Na2TaNbS6 in R3 by WC (remark: doubtful: it includes the strain energy of another functional's geometry) -> formation enthalpy -0.95 eV/atom
MgSnN2 in P3m1 by RPBE -> formation enthalpy -0.19 eV/atom